Computed values

the first transition state in the aqueous cleavage of the Ge-O bond of Ge(OH)3-OGe(OH)3 (a cluster model of GeO2) by acid hydrolysis with H3O⁺, no further explicit waters, etchant at 1 mol/L, associative path; at this point: Ge-O forms and H transfer by B3LYP-D4/C-PCM -> length of the Ge–O bond to the leaving group 1.882 Å, magnitude of the imaginary vibrational frequency 83 cm⁻¹, r(Ge–O, forming) 2.446 Å, attack angle relative to the bond to the leaving group 71 deg
TS2 for Ge–O cleavage in Ge(OH)₃-OGe(OH)₃ (GeO₂ cluster model) by F⁻ in water, no further explicit waters, etchant at 1 mol/L, associative path; at this point: Ge-O breaks by B3LYP-D4/C-PCM (remark: the vibrations don't confirm a saddle) -> length of the Ge–O bond to the leaving group 2.900 Å, magnitude of the imaginary vibrational frequency 29 cm⁻¹
second transition state of Ge-O bond rupture in the wet etching of GeO₂ by aqueous HF₂⁻ (cluster model Ge(OGeH₃)₂(OH)-OGeH₃), 3 further explicit waters, etchant at 1 mol/L, associative path; at this point: H transfer by B3LYP-D4/C-PCM (remark: the vibrations don't confirm a saddle) -> length of the Ge–O bond to the leaving group 1.926 Å
the first intermediate in the aqueous cleavage of the Ge-O bond of Ge(OH)F2-OSiH3 (a cluster model of SiGe's oxide) by OH⁻, 3 further explicit waters, etchant at 1 mol/L, associative path; at this point: adduct by B3LYP-D4/C-PCM -> length of the Ge–O bond to the leaving group 1.790 Å